At the DFT (r2SCAN) level, Ta4Pb4C5Ge3 (No. 156) shows an electronic DOS in a window of about ±0.4 eV centered on the Fermi energy of 0.482 states/eV per atom.